First-principles data

Crystal, Symmetry, Case, Functional, Remark, Result
YBa2S3, -, "(10-10)-oriented film, ca. 14 Å thick, in the ordered crystal's own setting", BLYP, -, density of states within about 0.2 eV of the Fermi level 0.310 states/eV per atom
Au3Rb2CsAs2, "R-3m, No. 166", "neutral Cs on the Rb site (Cs_{Rb}), 32-atom supercell", r2SCAN, -, mean outward shift of the defect site's first shell of neighbours 0.019 Å; largest shift of a host atom 0.039 Å
6R-TaS2, R3m, "Hf substituting for Ta (site 1 of 2), 1 in 8", BEEF-vdW, doubtful: it includes the strain energy of another functional's geometry, substitution energy -1.38 eV
Fe4NbZr3P4, "Pm, No. 6", -, mBEEF, -, calculated band gap 0.00 eV
Mg2Sb3As, "Cm, No. 8", -, PET-OMAD-S (machine-learned potential), -, bulk modulus 44 GPa
GaIn6P3As4, "R3m, No. 160", "Te on the As site (Te_{As}) (site 4 of 4), substituted fraction x = 1/16", r2SCAN, doubtful, substitution energy 0.61 eV
SrBaSeTe, "R3m, No. 160", "(11-20) facet, 4.6-Å-thick slab", HSE06, -, ionization energy 4.95 eV
Sr3GeSe4, "Pmn21, No. 31", "neutral O interstitial defect (O_{i}), relative to the pure elements, supercell of 32 atoms", r2SCAN, -, formation energy -1.53 eV